Calculated properties

hexagonal Al1 Cu1 Yb1 (P-62m, hexagonal) was studied in DFT (r2SCAN), where its ΔHf equals -0.4 eV per atom.

Within DFT (r2SCAN), hexagonal B4 Ir3 Zr1 (P6_3/m, hexagonal) is found to have a maximum phonon frequency of 839 1/cm, a phonon band centre of 327 1/cm, a Debye characteristic temperature from the first moment of the phonon spectrum of 627 K, a maximum phonon gap of 50 1/cm, a phonon zero-point energy EZP of 60.8 meV/atom and a specific heat at constant volume at 298 K of 0.221 J/(g K).

tetragonal thorium germanate (I4_1/amd, tetragonal) (temp. 600 K) was studied in DFT (r2SCAN), where its frequency ω at which the normalized cumulative κL of 100 nm grains reaches 50% equals 66 1/cm and its frequency ω at which the normalized cumulative κL of 100 nm grains reaches 90% equals 279 1/cm.

Within HSE06 with spin–orbit coupling, holes in the valence band of davanite (K2TiSi6O15) is found to have a maximum S²σ/τ at 300 K of 8.9 ×10¹⁰ W/(m K² s), a maximum S²σ/τ at 600 K of 10 ×10¹⁰ W/(m K² s) and a maximum S²σ/τ at 900 K of 10 ×10¹⁰ W/(m K² s).

orthorhombic Ca1 O4 Sr3 (Cmmm, orthorhombic) (temp. 300 K) was studied in DFT (r2SCAN), where its median phonon mean free path for heat conduction equals 52 nm, its median phonon group velocity (heat-carrying modes) equals 3.4 km s⁻¹ and its κ-weighted median phonon relaxation time equals 14 ps.

tetragonal calcium hydride iodide (P4/nmm, tetragonal) (temp. 600 K) was studied in r2SCAN+rVV10, where its lattice thermal conductivity (kL) equals 1.7 W/(m K), its monoisotopic lattice thermal conductivity equals 1.7 W/(m K), its lattice thermal conductivity at a grain size of 100 nm equals 1.4 W/(m K), its lattice thermal diffusivity αL equals 1.1 mm²/s, its CV per unit volume equals 1.57 MJ/(m³ K) and its heat-capacity-weighted anharmonic linewidth (% of frequency) equals 7.9.

Within DFT (r2SCAN), Ti5Sn3 (P63/mcm) (at 600 K) is found to have a median phonon mean free path for heat conduction of 10 nm, a median phonon group velocity (heat-carrying modes) of 2.2 km s⁻¹ and a κ-weighted median phonon relaxation time of 4.5 ps.

Within DFT (r2SCAN), monoclinic Eu1 K3 O8 P2 (P2_1/m, monoclinic) is found to have a square root of the per-axis mean-square displacement (MSD) of K at 0 K of 0.059 angstrom, a square root of the per-axis mean-square displacement (MSD) of Eu at 0 K of 0.034 angstrom, a square root of the per-axis mean-square displacement (MSD) of P at 0 K of 0.042 angstrom and a square root of the per-axis mean-square displacement (MSD) of O at 0 K of 0.064 angstrom.